1. m-ZrO2, nitrogen-aluminum pair (N_{O}–Al_{Zr}), charge +3, spin 1/2, on the O site with 3 Zr at a mean 2.09 Å, about C1 symmetry, nucleus: Zr with 7 O at 2.07 to 2.31 Å, 3.23 Å from the atom with the most spin: DD-PBE0 on HSE06 geometries (remark: the isotropic part is numerically unsure by about 3 MHz; the isotropic part lacks core polarization) a_iso(⁹¹Zr) -19.9 MHz